DFT results

C15 Mo₂Zr by r2SCANh => lattice parameter a 7.580 Å [experimental value: a = 7.59 Å (MgCu2 type, as-cast alloy)]